Calculated properties

the aqueous cleavage of the Si-Br bond of Si(SiH3)3-Br (a cluster model of silicon after a halogen's etch) by OH⁻, no further explicit waters, etchant at 1 mol/L, direct path with no adduct by ωB97M-V/SMD//B3LYP-D4 (remark: this method missed its lab check; no saddle was found, so a constrained structure stands in for it; with so few waters the separated reactants lie too high, so the etchant seems too reactive) -> electronic energy of the transition state relative to the separated reactants (Si-O forms and Si-Br breaks) -10.3 kJ/mol
aqueous cleavage of the Zn-O bond of Zn(OH)(H2O)2-OZn(OH)(H2O)2 (a cluster model of an oxide of In, Ga, Zn or Sn, such as IGZO or ITO) by water (helped by NH3), with 3 extra water molecules treated explicitly, 1 mol L⁻¹ etchant, via hydrolysis by ωB97M-V/SMD//B3LYP-D4 (remark: this method missed its lab check; includes the metal's uptake of water; the metal may hold too few waters; forms with a further bridge, which can be much lower, were left out) -> electronic energy of the transition state relative to the separated reactants (Zn-O breaks) -59.2 kJ/mol
the aqueous cleavage of the In-O bond of In(OH)2(H2O)-OZn(OH)(H2O)2 (a cluster model of an oxide of In, Ga, Zn or Sn, such as IGZO or ITO) by water, 3 further explicit waters, in pure water, hydrolysis by ωB97M-V/SMD//B3LYP-D4 (remark: this method missed its lab check; includes the metal's uptake of water; the metal may hold too few waters; forms with a further bridge, which can be much lower, were left out) -> electronic energy of the transition state relative to the separated reactants (In-O breaks) -35.5 kJ/mol, electronic energy of the product complex relative to the separated reactants -41.0 kJ/mol